We ran DFT-r2SCAN on Zr$_4$BiAsP$_2$ (P$\bar{6}$m2, no. 187) and found that its permittivity at 633 nm (ε1) is 5.3 and its permittivity at 633 nm (ε2) is 20.

We ran DFT-r2SCAN on SrMg$_2$Cu$_2$ (C2/m, no. 12) and found that its permittivity at 633 nm (ε1) is -13 and its permittivity at 633 nm (ε2) is 7.1.

We ran DFT-r2SCAN on Ba$_2$AgZn$_4$Ga$_3$ (P$\bar{4}$m2, no. 115) and found that its permittivity at 633 nm (ε1) is -6.2 and its permittivity at 633 nm (ε2) is 21.

When Sc$_2$ZrZn$_5$ (I4/mmm, no. 139) is calculated with DFT-r2SCAN, the permittivity at 633 nm (ε1) is 1.5 and the permittivity at 633 nm (ε2) is 21.

We ran DFT-r2SCAN on MgPd$_5$P (P4/mmm, no. 123) and found that its permittivity at 633 nm (ε1) is -4.7 and its permittivity at 633 nm (ε2) is 26.

We ran DFT-r2SCAN on PdPtAgIn (F$\bar{4}$3m, no. 216) and found that its permittivity at 633 nm (ε1) is -7.3 and its permittivity at 633 nm (ε2) is 11.

We ran DFT-r2SCAN on Ni$_7$AlAs$_2$Te$_2$ (I4/mmm, no. 139) and found that its permittivity at 633 nm (ε1) is -11 and its permittivity at 633 nm (ε2) is 18.

We ran DFT-r2SCAN on SrPt$_2$Sn$_2$ (P2$_1$/m, no. 11) and found that its permittivity at 633 nm (ε1) is -12 and its permittivity at 633 nm (ε2) is 16.

We ran DFT-r2SCAN on BaIn2Ga2 (I4/mmm) and found that its permittivity at 633 nm (ε1) is -2.7 and its permittivity at 633 nm (ε2) is 21.

When Hf$_2$Ag$_3$In$_2$ (C2/m, no. 12) is calculated with DFT-r2SCAN, the permittivity at 633 nm (ε1) is -0.76 and the permittivity at 633 nm (ε2) is 22.

We ran DFT-r2SCAN on PdGeSb (P2$_1$/c, no. 14) and found that its permittivity at 633 nm (ε1) is 7.6 and its permittivity at 633 nm (ε2) is 37.

When TiTaB$_4$ (P6/mmm, no. 191) is calculated with DFT-r2SCAN, the permittivity at 633 nm (ε1) is -6.2 and the permittivity at 633 nm (ε2) is 17.

When SrCaAg$_2$Zn$_2$ (P$\bar{3}$m1, no. 164) is calculated with DFT-r2SCAN, the permittivity at 633 nm (ε1) is -12 and the permittivity at 633 nm (ε2) is 9.1.

When TbTiGe (P4/nmm, no. 129) is calculated with DFT-r2SCAN, the permittivity at 633 nm (ε1) is 9.4 and the permittivity at 633 nm (ε2) is 19.

We ran DFT-r2SCAN on Fe2Co3Si (Cmmm) and found that its permittivity at 633 nm (ε1) is 3.0 and its permittivity at 633 nm (ε2) is 21.

We ran DFT-r2SCAN on Sr$_2$PtZn$_3$Ge$_4$ (P$\bar{4}$m2, no. 115) and found that its permittivity at 633 nm (ε1) is -1.2 and its permittivity at 633 nm (ε2) is 8.7.